compound	case	theory	remark	solution energy (from the free gas, negative if bound) [eV]
amorphous SiO2 of low density	one Xe atom, at one cell's lowest site, centred 3.7 Å from the nearest atom of the undisturbed glass, closest contact Xe to O 3.71 Å	r2SCAN on r2SCAN+rVV10 geometries	not checked against measurements; the glass is a bond-switching model	-0.11